First-principles data

Task: estimate the PBEsol result for the (11-20) surface of B2NP (space group R3m) (8.7 Å film).
Answer: average nearest-neighbor distance ⟨dNN⟩ 1.632 Å, film thickness (nucleus to nucleus) 8.109 Å and smallest interatomic separation 1.483 Å

Q: What does r2SCAN+D3(BJ) give for a two-dimensional (2D) nanosheet of Bi4Sb2Te9 (space group C2/m, No. 12) (1L)?
A: The average nearest-neighbor distance ⟨dNN⟩ is 3.050 Å, the distance between the outermost atomic planes is 7.570 Å, the lattice parameter a is 4.340 Å and the lattice parameter b is 22.55 Å.

Task: estimate the PBE result for the (110) surface of zincblende CoN (film 7.5 angstroms in thickness).
Answer: average nearest-neighbor distance ⟨dNN⟩ 1.798 Å, film thickness (nucleus to nucleus) 6.194 Å and smallest interatomic separation 1.749 Å

Q: What does r2SCAN+rVV10 give for a two-dimensional (2D) nanosheet of GeIn2Te4 (space group R3m, No. 160) (2 layers thick)?
A: The average nearest-neighbor distance ⟨dNN⟩ is 2.890 Å, the distance between the outermost atomic planes is 24.31 Å and the mean interlayer d-spacing is 13.73 Å.